1. HfGe (space group Cmcm): MACE-MPA-0 (machine-learned potential) formation energy -0.66 eV per atom
2. Pt2YGe (space group P6_3/mmc): hybrid DFT (HSE06) density of states within about 0.4 eV of the Fermi level 0.283 states/eV per atom